TiCrC [R3m], (11-20) surface, 10.3 Å film | LDA (remark: doubtful: it includes the strain energy of another functional's geometry) | γ_surf: 3.3 J/m2
Pt₂Ni₃B₂ [C2/m], neutral B vacancy, 35-atom cell | GGA-PBEsol | average DOS within approximately ±0.4 eV of the Fermi level: 0.754 states/eV per atom
Hf6CuTe2 [P-62m] | r2SCAN+D3(BJ)-ATM | average DOS within approximately ±0.2 eV of the Fermi level: 0.415 states/eV per atom
Cu4Zn4Al [I4/mmm], Hg substituting for Zn, 1 in 12 | LDA (remark: doubtful: it includes the strain energy of another functional's geometry) | substitution energy E_sub: 0.4 eV
PdCuZnAl [P4mm], neutral Cu vacancy, 32-atom cell | HSE06 | average DOS within approximately ±0.4 eV of the Fermi level: 0.231 states/eV per atom
L12 PdCu₃(311) [Pm3̄m], 5.5 Å film | r²SCAN | vacuum work function: 4.5 eV
Ag₄Cu(100) [I4/m], 9.5 Å film | r2SCAN+SOC | vacuum work function: 4.0 eV
CaNiAsN [P4/nmm], Ti substituting for Ca, 1 in 8 | GGA-PBEsol | substitution energy E_sub: 0.5 eV
Pd₂Cu [I4/mmm] | HSE06 (remark: doubtful: it includes the strain energy of another functional's geometry) | enthalpy of formation: -0.2 eV atom⁻¹
Pt₃Ag₃Te₈ [R3̄m], substitutional Se impurity at the Te site (next to 1 Ag and 3 Pt), 1 in 16 | GGA-PBEsol | average DOS within approximately ±0.4 eV of the Fermi level: 0.525 states/eV per atom
delafossite YCuO2 [R-3m], Mo substituting for Cu, 1 in 13 | HSE06 | lattice parameter along the a axis: 3.522 angstrom | c lattice constant: 17.22 angstrom | average of the 2 shortest interatomic distances from the doping site: 2.059 angstrom | relative change in mean atomic volume: 0.579 %
Sr2Cu2CoO2S2 [I4/mmm], (100) surface, 7.6 Å film | HSE12 (remark: doubtful) | computed band gap: 1.8 eV
Y₂PdAu₃Ga₄ [P4̄m2], neutral Au-on-Y antisite, 30-atom cell | HSE06 | average DOS within approximately ±0.4 eV of the Fermi level: 0.345 states/eV per atom
β-nickel oxalate, substitutional Cu impurity at the Ni site, 1 in 4 | MS1 (remark: not the ground state) | net spin magnetisation per cell: 7 Bohr magnetons | maximum local spin moment: 1.744 Bohr magnetons
Mg3TiNi4 [P4/mmm] | r²SCAN | lattice parameter along the a axis: 2.990 angstrom | c lattice constant: 12.31 angstrom | crystal density: 5.362 g cm⁻³ | average nearest-neighbor distance: 2.580 angstrom | shortest nearest-neighbor distance: 2.508 angstrom
OsTlOCl₄, substitutional N impurity at the O site in a sheet, 1 in 4 | LDA | average DOS within approximately ±0.4 eV of the Fermi level: 0.559 states/eV per atom
V₂CrPd [Ama2] | PBEsol+DMFT | computed band gap: 0.0 eV
MgAg₈Sn₂ [C2/m] | r2SCAN+rVV10 | average DOS within approximately ±0.4 eV of the Fermi level: 0.261 states/eV per atom
SrSbO₂Cl(100) [Cmcm], 5.6 Å film | vdW-DF2 | electron affinity χ: 4.6 eV
calcium iridate (CaIrO₃) [Pnma], (001) facet, 10.5 Å film | SevenNet-l3i5 (machine-learned potential) | γ_surf: 1.1 J/m2
Ni₂SeS₃ [P3̄m1], 2D sheet, 2 layers | r²SCAN | vacuum work function: 5.4 eV
InGaPSb [P3m1], (11-20) surface, 6.3 Å film | r²SCAN (remark: doubtful: it includes the strain energy of another functional's geometry) | γ_surf: 0.3 J/m2
scheelite-type LuVO4 [I41/a], (101) surface, 4.5 Å film | r2SCAN+rVV10 | electron affinity χ: 3.6 eV
Ti2GaN [P63/mmc], Pb substituting for Ti, 25% Pb | r²SCAN | average DOS within approximately ±0.4 eV of the Fermi level: 0.449 states/eV per atom
Ru3PtGeSi3, (110) film, about 11 Å thick | LDA | computed band gap: 0.0 eV
Mg₁₄GaSn [P6̄m2], neutral interstitial N, 32-atom cell | optB86b-vdW | average DOS within approximately ±0.4 eV of the Fermi level: 0.405 states/eV per atom
Nb₂Rh₃Zn [P4/mmm] | SevenNet-l3i5 (machine-learned potential) | lowest ω_opt(Γ) (< 0 if imaginary): 62.28 cm⁻¹
Ba3Zn4Ga2 [C2/m] | GGA-PBEsol (remark: doubtful: the cells may differ in a second way, such as a distortion that only some of them made, so their differences needn't come from the stated change) | lattice parameter along the a axis: 11.95 angstrom | b-axis lattice constant: 4.551 angstrom | c lattice constant: 9.159 angstrom
BaSrCuAsO [Pm] | AM05 (remark: doubtful: it includes the strain energy of another functional's geometry) | energy relative to the composition-weighted average of Ba₂CuAsO and Sr₂CuAsO in their P21/m forms: 10.62 meV atom⁻¹
B₄PAs₂Sb [Pmm2] | optB88-vdW | computed widest DOS gap near the Fermi level EF: 0.684 eV | computed occupied-unoccupied gap: 0.684 eV
Mo2S2SeTe [P-6m2], I substituting for Se, 1 in 6 | rVV10 | substitution energy E_sub: 1.3 eV
LaFeAl2O6 [R3], F substituting for O (site 1 of 2), 4.17% F | MS-B86bl (remark: not the ground state) | computed widest DOS gap near the Fermi level EF: 0.994 eV | computed occupied-unoccupied gap: 0.000 eV